Calculated properties

formula, case, functional, remark, activation energy from the adsorbed state [eV], transition-state energy relative to the separated reactants [eV], activation energy of the reverse reaction [eV], effective barrier (largest energy rise from an earlier to a later state along the pathway) [eV]
a-SiO2 (4.1 F/nm²), "etch step (*O)2SiF2 + H2O(g) → (*O)SiF2(OH) + *OH (H2O breaking the Si-O back bond), at the Si that starts bonded to F at 1.56, F at 1.58, O at 1.60 and O at 1.61 Å, whose 1.61 Å bond breaks, 1.45 nm² cell", HSE06-D3(BJ)//r2SCAN+rVV10, "r2SCAN+rVV10 missed its lab check on barriers; one patch of a glass that a learned potential made; one site of one small amorphous model; the surface is metastable, as it has a lower form", 1.18, 0.88, 0.92, 1.18